Computed values

With HSE06, we obtain for LiLa4MoTc2O12 (P-1) a volume per atom of 13 Å³ per atom.